Task: estimate the the study of adsorption in HSE06+D4 (starting from r2SCAN's structures) result for a (10-10)-oriented surface of Zr5Sn3N (P6_3/mcm).
Answer: adsorption energy ΔE_H calculated with HSE06+D4 -0.917 eV

Q: What does DFT-r2SCAN give for a (001)-oriented surface of Pd5SnTe2 (I4/mmm)?
A: The work function Φ is 4.51 eV.

Task: estimate the revTPSS result for Ta15Rh40Ge8 (Cm).
Answer: mean atomic volume 14.5 Å³ per atom

Task: estimate the r2SCAN+rVV10 result for the Kr interstitial in Hg2Cd2ZnTe5 (I-4m2).
Answer: lattice volume expansion due to a single krypton interstitial 110.1 Å3 and change in total magnetization of the cell upon insertion of one Kr atom 0.00 Bohr magnetons

Q: What does DFT-r2SCAN give for a (101)-oriented surface of Ni5(PO4)4 (P-1)?
A: The surface energy per unit area is 0.78 J/m^2.

Q: What does DFT-r2SCAN give for NaBeSb (P6_3/mmc)?
A: The formation enthalpy is -0.30 eV/atom.

Task: estimate the DFT-r2SCAN result for Y2FeGe4 (P2_1).
Answer: mean atomic volume 19.4 Å³ per atom

Task: estimate the DFT-r2SCAN result for Ca3Rh4Ge4 (I-43m).
Answer: shear modulus of elasticity 41 GPa and modulus of elasticity in tension 110 GPa

Task: estimate the DFT-r2SCAN result for the (010) surface of Sc7Ga2Te2 (Imm2).
Answer: r2SCAN-calculated energy of nondissociative adsorption of H2 -0.26 eV

Task: estimate the HSE06, as a correction to r2SCAN+rVV10 result for a (101)-oriented surface of Rb2TiBr4F2 (I4/mmm) (atoms: as cut).
Answer: IP_HSE06 6.56 eV and electron affinity χ calculated with HSE06 3.85 eV

Task: estimate the r2SCAN0 result for Mg7ZnSc16O32 (P-43m).
Answer: ρ_calc 3.69 g/cm3 and energy relative to the most stable decomposition products 49 meV atom⁻¹

Q: What does DFT-r2SCAN give for Sc4O3 (I4/mmm) (NM calculation)?
A: The formation enthalpy is -2.67 eV/atom.